First-principles data

formula & symmetry & functional & remark & E_form [eV atom⁻¹] \\
\hline
Zr₃Ag₂AuAl₃ & P-62m & HSE06 & - & -0.36 \\
In₃AlP₂Sb₂ & Pmm2 & HSE06 & doubtful: it includes the strain energy of another functional's geometry & -0.28 \\
CaCuGe & P4/nmm & PBEsol & - & -0.48 \\
Ti₃Mo₃PtAl & R3 & HSE06 & - & -0.41 \\
CdGePSb & I2₁2₁2₁ & PET-OMat-S+D3(BJ) (machine-learned potential) & - & 0.06 \\
La2Pt2IBr & C2/m & vdW-DF3-opt1 & - & -1.54 \\
CuAuIn₂Te₄ & I-4 & HSE06 & - & -0.38 \\
W5Fe & P4/mmm & HSE06 & - & 0.14 \\